MnCoIn [#107] | PBEsol (remark: doubtful) | magnetocrystalline anisotropy energy (MAE, easy axis positive) 0.047 meV/atom | magnetocrystalline anisotropy energy density (positive for an easy axis) 0.523 MJ/m³
Cs2BaPb2Te4 [C2/m] | HSE06 | calculated E_gap 1.4 eV
LiBiS [#11] | rev-vdW-DF2 | average volume per atom 24 Å3/atom
C10H6F2AuI4N2 [#2] | rVV10 (remark: doubtful: the average over energy may be far from the value at the Fermi level itself, and can even change the other way) | density of states N(E) averaged over approximately E_F ± 0.4 eV 0.111 states/eV per atom
NaAg3TiTe4 [#215] | PBEsol | calculated smallest direct gap 1.360 eV
SmTi2AlN [#123] | PBEsol | average volume per atom 16 Å3/atom
Mo2S2SeTe [P3m1], -1% biaxial strain in the (0001) plane | rev-vdW-DF2 | CBM effective mass 0.55 m₀
HfNb3O8 [#166] | rSCAN | density of states N(E) averaged over approximately E_F ± 0.4 eV 0.803 states/eV per atom